According to HSE06, RuRh5Pd2 (I4/mmm, no. 139) has a density of states within about 0.4 eV of the Fermi level of 0.966 states/eV per atom.

At the r2SCAN level, a (001)-oriented surface of B31 RhGe (d_slab = 12.9 Å) shows a mean distance to the nearest neighbour of 2.449 Å, a distance between the film's outermost nuclei of 11.57 Å and a shortest distance between two atoms of 2.426 Å.

At the HSE06 level, the (100) surface of FeCu8 (I4/mmm) (7.6 Å film) (remark: not the ground state) shows a work function of 4.40 eV.

According to MACE-MPA-0 (machine-learned potential), a (100)-oriented surface of TiMo6 (Fmmm, no. 69) (d_slab = 7.8 Å) has a surface energy of 3.07 J/m2.

According to vdW-DF-cx, LaCuO3 (R-3c, no. 167) has a density of states within about 0.4 eV of the Fermi level of 0.264 states/eV per atom.

According to PET-OMat-S (machine-learned potential), a neutral N vacancy defect (Vac_N) (site 2 of 2) in Ga4N3P (Pmn21, no. 31) (32 atoms per supercell, pure elements as reference) has a formation energy of 2.16 eV.

At the r²SCAN+rVV10 level, a (110)-oriented surface of CrTiZrN3 (I4mm, no. 107) (d_slab = 6.5 Å) shows a work function of 2.93 eV.

At the MS0 level, a neutral Cr vacancy defect (Vac_Cr) in AuInCr4S8 (F-43m, no. 216) (28-atom simulation cell) shows a net spin moment of the cell of 18 μB and a largest spin moment on one atom of 2.943 μB.

According to HSE06, the (001) surface of Gd2S3 (Pnma) (22.6 Å film) (remark: doubtful: it includes the strain energy of another functional's geometry) has a surface energy of 1.13 J/m2.

At the r2SCAN level, Zr5Ge3N (P63/mcm, no. 193) shows a density of states within about 0.4 eV of the Fermi level of 0.428 states/eV per atom.

At the optB86b-vdW level, a (100) film of BaMg2Ge2 (about 9 Å thick) shows a work function of 3.32 eV.

According to rVV10, Cr substituting for Mo (Cr_Mo) in Ti2WMoTe8 (Pmm2, no. 25) (1-in-4 replacement) has a lattice constant a of 3.679 Å, a lattice constant b of 13.85 Å, a lattice constant c of 6.441 Å, a mean distance from the doped site to its 6 nearest neighbours of 2.749 Å and a change in volume per atom of 0.103 %.

According to HISS+SOC, AuTlBr4 (C2/m) has a theoretical smallest direct gap of 2.056 eV.

At the PBEsol level, a (100)-oriented surface of SrCo2Ga2 (I4/mmm, no. 139) (d_slab = 6.2 Å) shows a work function of 3.61 eV.

At the r²SCAN+rVV10 level, CaSnZnCdO4 (Pm) (remark: doubtful: it includes the strain energy of another functional's geometry) shows a formation energy of -1.81 eV/atom.

According to r2SCAN, ZnGa2Po2Te2 (C2, no. 5) has a formation energy of -0.36 eV/atom.

At the HSE06 level, Ca10PbSb5 (Amm2, no. 38) (long dopant–dopant distance) shows a density of states within about 0.4 eV of the Fermi level of 0.212 states/eV per atom.

According to r2SCAN, In substituting for Al (In_Al) in YZn2Al2 (I4/mmm, no. 139) (25% In substitution) has a lattice constant a of 4.122 Å, a lattice constant c of 11.10 Å, a mean distance from the doped site to its 8 nearest neighbours of 2.790 Å and a change in volume per atom of 3.946 %.

According to PBEsol, Se substituting for As (Se_As) in Sr2SbSnAs (P-1, no. 2) (1-in-6 replacement) has a theoretical gap between filled and empty levels of 0.000 eV.

According to PBEsol, Ni substituting for Co (Ni_Co) (next to 5 Co, 1 Ru and 8 Si) in RuCo4Si5 (P4/mmm, no. 123) (1-in-16 replacement) has a lattice constant a of 2.845 Å, a lattice constant c of 13.38 Å, a mean distance from the doped site to its 14 nearest neighbours of 2.574 Å and a change in volume per atom of 0.254 %.

At the HSE06 level, the (100) surface of WMoC2 (Imm2) (7.2 Å film) (remark: doubtful: it includes the strain energy of another functional's geometry) shows a surface energy of 4.01 J/m2.

According to r2SCAN, a (101)-oriented surface of MgLa2Cu2 (P4/mbm, no. 127) (d_slab = 7.0 Å) has a surface energy of 1.04 J/m2.

At the r2SCAN level, a neutral Mo vacancy defect (Vac_Mo) (site 2 of 2) in SrCaMo2O8 (I-4m2, no. 119) (36-atom simulation cell) shows a net spin moment of the cell of 6 μB and a largest spin moment on one atom of 1.415 μB.

At the r2SCAN level, Sn substituting for Cr (Sn_Cr) in MgCr3VS8 (R3m, no. 160) (1-in-6 replacement) shows a substitution energy of 1.08 eV.

At the r²SCAN+D3(BJ) level, a sheet of Sb2STe2 (P2/m) (1 layer) shows an electron affinity of 4.63 eV.

At the PET-OMat-S (machine-learned potential) level, Cd substituting for Ge (Cd_Ge) in inverse Heusler Fe2CoGe (1-in-8 replacement) shows a substitution energy of 2.02 eV.

At the PBEsol level, Y3PdZn3Ge2 (P-62m, no. 189) shows a formation energy of -0.79 eV/atom.

According to r²SCAN+D3(BJ), a neutral Se vacancy defect (Vac_Se) (site 2 of 3) in Ta2Mo2S5Se3 (P3m1, no. 156) (48-atom simulation cell) has a mean outward shift of the defect site's first shell of neighbours of -0.035 Å.

According to HSEsol+SOC, a (100)-oriented surface of BaPtZn3 (I4mm, no. 107) (d_slab = 4.4 Å) (remark: doubtful: the cells may differ in a second way, such as a distortion that only some of them made, so their differences needn't come from the stated change) has a work function of 2.70 eV.

At the r2SCAN level, a (11-20)-oriented surface of BaCdOPo (P63mc, no. 186) (d_slab = 8.9 Å) shows a theoretical smallest direct gap of 2.097 eV.

At the vdW-DF3-opt1 level, Cd substituting for Ga (Cd_Ga) (9-fold site) in YPd6Ga4 (P-6m2, no. 187) (1-in-12 replacement) (remark: doubtful: it includes the strain energy of another functional's geometry) shows a substitution energy of 1.52 eV.

According to HSE06, Mg3Ir2RhIn3 (P-62m, no. 189) has a density of states within about 0.2 eV of the Fermi level of 0.300 states/eV per atom.